Calculated properties

We ran Tersoff (force field) on 51R-silicon carbide in R3m (-0.8% biaxial strain in the (0001) plane) and found that its energy relative to the unstrained structure is 2.486 meV per atom and its direction-averaged in-plane stress σ_ip (positive for tension) is -4.884 GPa.
When rutile germania in P4_2/mnm (-1% uniaxial strain along [100]) is calculated with PBEsol+D3(BJ), the energy relative to the unstrained structure is 0.501 meV per atom and the uniaxial stress σ (positive in tension) is -1.683 GPa.
We ran rigid-ion Morse (force field) on ordered Li4Si0.5Ge0.5O4 in Amm2 (+1.6% uniaxial strain along [010]) and found that its energy relative to the unstrained structure is 0.912 meV per atom and its uniaxial stress σ (positive in tension) is 1.938 GPa.
We ran DFT (PBE) on carbon (C) in Fd-3m (+3% uniaxial strain along [001]) and found that its energy relative to the unstrained structure is 15.89 meV per atom and its uniaxial stress σ (positive in tension) is 29.99 GPa.
We ran PET-OMat-S (machine-learned potential) on aluminium arsenate (AlAsO4) in P3_121 (+2% biaxial strain in the (0001) plane) and found that its energy relative to the unstrained structure is 2.128 meV per atom and its direction-averaged in-plane stress σ_ip (positive for tension) is 1.147 GPa.
We ran MACE-MPA-0 (machine-learned potential) on nickel(II) oxide (NiO) in R-3m (-2.4% biaxial strain in the (11-20) plane) and found that its energy relative to the unstrained structure is 13.31 meV per atom and its direction-averaged in-plane stress σ_ip (positive for tension) is -9.308 GPa.
We ran rigid-ion Morse (force field) on titanium orthosilicate (TiSiO4) in P2 (+1.2% biaxial strain in the (001) plane) and found that its energy relative to the unstrained structure is 0.555 meV per atom and its direction-averaged in-plane stress σ_ip (positive for tension) is 0.447 GPa.
We ran MACE-MPA-0 (machine-learned potential) on ordered Mg0.25Cd0.25Zn0.5O in Cm (+1% biaxial strain in the (001) plane) and found that its energy relative to the unstrained structure is 1.078 meV per atom and its direction-averaged in-plane stress σ_ip (positive for tension) is 1.280 GPa.